crystal; theory; remark; segregation energy relative to the same defect in bulk NiAl (negative = favourable) [eV]
aluminum self-interstitial diffusion along a symmetrical Σ5 (210)/[001] tilt boundary in CsCl-structured NiAl; DFT-r2SCAN; "not checked against measurements; the defect's lowest form includes an antisite, and might come apart"; -3.92